Calculated properties

| Crystal | Space group | System | Method | Remark | Result |
|---|---|---|---|---|---|
| orthorhombic AlAs3Ga2 | #44 | +1.6% [010] uniaxial strain | PET-OMat-S (machine-learned potential) | - | total energy per atom referenced to zero strain 1.855 meV/atom; uniaxial stress σ (positive in tension) 1.560 GPa |
| monoclinic Co2GeSi | #4 | biaxially strained by -2.4% in the (100) plane, cell otherwise fixed | DFT (PBE) | - | total energy per atom referenced to zero strain 20.42 meV/atom; average of the two in-plane principal stresses (tension taken as positive) -12.16 GPa |
| orthorhombic SiSn | #51 | -2.4% (100) biaxial strain | GFN1-xTB (tight binding) | - | total energy per atom referenced to zero strain 11.78 meV/atom; average of the two in-plane principal stresses (tension taken as positive) -2.753 GPa |
| monoclinic Ge2SSe3 | #5 | biaxially strained by +2% in the (100) plane, cell otherwise fixed | DFT (PBE) | - | total energy per atom referenced to zero strain 1.730 meV/atom; average of the two in-plane principal stresses (tension taken as positive) 0.542 GPa |
| TaS2 | - | sheet, +1% biaxial strain in its plane | PET-OMat-S (machine-learned potential) | - | total energy per atom referenced to zero strain 2.815 meV/atom; mean normal membrane stress (tension positive) 1.383 N/m |
| Fe5Co4Pd | P4/m | -1.6% uniaxial strain along [110] | PET-OMat-S (machine-learned potential) | - | total energy per atom referenced to zero strain 0.655 meV/atom; uniaxial stress σ (positive in tension) -1.067 GPa |
| tetrataenite (FeNi) | - | uniaxially strained by +1.6% along [001], zero transverse strain | DFT (PBEsol) | doubtful | total energy per atom referenced to zero strain 2.589 meV/atom |
| NiGa2Se4 | I-42m | +0.5% biaxial strain in the (001) plane | SevenNet-0 (machine-learned potential) | - | total energy per atom referenced to zero strain 0.192 meV/atom; average of the two in-plane principal stresses (tension taken as positive) 0.260 GPa |
| rhombohedral CdMgSSe | #160 | -1.2% [0001] uniaxial strain | DFT (PBEsol) | - | total energy per atom referenced to zero strain 0.764 meV/atom; uniaxial stress σ (positive in tension) -0.740 GPa |
| hafnium(IV) selenide | - | two-dimensional crystal, biaxial in-plane strain ε = +1.6% | DFT-LDA | - | total energy per atom referenced to zero strain 5.110 meV/atom; mean normal membrane stress (tension positive) 1.350 N/m |
| orthorhombic zirconium titanate | #51 | -4.5% (001) biaxial strain | AM05 | - | total energy per atom referenced to zero strain 42.86 meV/atom; average of the two in-plane principal stresses (tension taken as positive) -11.84 GPa |
| cesium hexaiodostannate(IV) double perovskite | - | +1% [001] uniaxial strain | PET-OMAD-S (machine-learned potential) | - | total energy per atom referenced to zero strain 0.141 meV/atom; uniaxial stress σ (positive in tension) 0.106 GPa |
| rhombohedral GaO3Sc | #155 | +1.2% (0001) biaxial strain | SevenNet-l3i5 (machine-learned potential) | - | total energy per atom referenced to zero strain 3.452 meV/atom; average of the two in-plane principal stresses (tension taken as positive) 4.144 GPa |
| molybdenum(IV) telluride | - | two-dimensional crystal, uniaxially strained by +1.2% along a shortest lattice vector | DFT (PBEsol) | - | total energy per atom referenced to zero strain 1.193 meV/atom; σ2D (uniaxial, tensile positive) 0.995 N/m |
| tetragonal Ni3Pd | #123 | -1.2% [110] uniaxial strain | MEAM (force field) | - | total energy per atom referenced to zero strain 0.736 meV/atom; uniaxial stress σ (positive in tension) -1.612 GPa |
| tetragonal HfO8Zr3 | #115 | biaxially strained by +2.25% in the (100) plane, cell otherwise fixed | DFT (PBE) | - | total energy per atom referenced to zero strain 10.87 meV/atom; average of the two in-plane principal stresses (tension taken as positive) 6.711 GPa |